First-principles data

Q: What does DFT-PBE give for a (11-20)-oriented CoNiSi4 surface (R-3m, #166) (slab thickness = 3.8 Å) (remark: doubtful: it includes the strain energy of another functional's geometry)?
A: The surface energy per unit area is 1.44 J m-2.

Q: What does DFT-PBEsol give for neutral Zr(Sn) in Ba3ZrSn2O9 (P4/mmm, #123) (supercell of 30 atoms)?
A: The average outward breathing displacement of the defect's nearest neighbours is 0.012 Å and the largest displacement of a host atom is 0.027 Å.

Task: estimate the DFT-PBE result for a (110)-oriented TiVSi4 surface (F222, #22) (slab thickness = 6.1 Å).
Answer: WF 4.23 eV

Task: estimate the DFT-PBEsol result for a (11-20)-oriented Cd5S3SeTe surface (R3m, #160) (slab thickness = 4.2 Å).
Answer: average nearest-neighbor distance 2.506 Å, slab thickness between the outermost nuclei 3.206 Å and minimum interatomic distance 2.446 Å

Q: What does HSEsol give for Al substituting for Si (site 4 of 5) in GeSi5N8 (Pm) (20% Al) (remark: doubtful)?
A: The net spin magnetic moment per cell is 0.999 μB.

Task: estimate the DFT-PBEsol result for the (010) surface of HfTiSi2 (P21/m) (9.2 Å film).
Answer: average nearest-neighbor distance 2.490 Å, slab thickness between the outermost nuclei 7.566 Å and minimum interatomic distance 2.381 Å

Q: What does DFT-PBE give for a (0001)-oriented β-MoSi2 surface (slab thickness = 11.0 Å) (remark: doubtful: it includes the strain energy of another functional's geometry)?
A: The surface energy per unit area is 2.02 J m-2.

Task: estimate the DFT-PBE result for Ga(Ni) (site 3 of 3) in Fe3Co4Ni5 (Pmmm, #47) (20% Ga doping).
Answer: average DOS within approximately ±0.4 eV of the Fermi level 0.918 states/eV per atom, spin polarization ratio near the Fermi energy -49.03 %, net spin magnetic moment per cell 16.01 μB and largest on-site spin moment 2.717 μB

Task: estimate the DFT (LDA) result for neutral V(Sn) in ordered Sn0.125Si0.875 (P3m1, #156) (supercell of 32 atoms, under silicon-rich conditions) (remark: doubtful: it includes the strain energy of another functional's geometry).
Answer: formation energy E_f 3.45 eV

Task: estimate the DFT-PBE result for TaNbAsP (Imm2).
Answer: average DOS within approximately ±0.2 eV of the Fermi level 0.147 states/eV per atom

Task: estimate the DFT-PBEsol result for B20 CoSi.
Answer: V/N 10.6 Å³ per atom

Task: estimate the DFT (r2SCAN) result for Ge(Sn) in chalcopyrite BeSnAs2 (1 out of 8).
Answer: substitution energy 0.19 eV